First-principles data

TM predicts that Ir₂MoMg (space group P4/mmm, no. 123) has a density of states within about 0.2 eV of the Fermi level of 0.575 states/eV per atom and a mean Fermi velocity of 5.834 10⁵ m/s.

PBEsol gives Sn₃Si₅Ge₈ (space group R3m, no. 160) an elastic Debye temperature of 340.8 K.

rVV10 gives SnNb₂S₆ (space group P3̄m1, no. 164) a formation energy of -0.89 eV/atom.

HSE06 gives ScFrS₂ (space group P6₃/mmc, no. 194) (cell parameters taken from FrScSe₂) (remark: without LO-TO splitting) a highest zone-center phonon frequency of 327 cm-1.

HSE06 gives Al₃B₂P₃As₂ (space group R3m, no. 160) ((0001) plane strained biaxially by +0.75%) (remark: without LO-TO splitting) a highest zone-center phonon frequency of 758 cm-1.

r2SCAN gives CuBS2 (space group I-42d) a volume of 14.0 Å³/atom.

HSE06 predicts that SnV₂Zr₂Ge (space group Imma, no. 74) has a bulk modulus of 146 GPa.

HSE06 predicts that Al₄Pt₄VTa₃ (space group P4̄3m, no. 215) has a theoretical band gap of 0.92 eV.

SCAN predicts that VRuGe (space group P-6m2) has a density of states within about 0.2 eV of the Fermi level of 0.652 states/eV per atom and a mean Fermi velocity of 4.405 10⁵ m/s.

PBEsol gives LiGeP (space group R3m, no. 160) (remark: without LO-TO splitting) a highest zone-center phonon frequency of 367 cm-1.

r2SCAN predicts that Hg₄MgSeTe₄ (space group Imm2, no. 44) has a lowest optical phonon at the zone centre (negative if imaginary) of 13.24 cm⁻¹.

HSE06 gives Cs2AgGaF6 (space group Fm-3m) a theoretical band gap of 4.88 eV.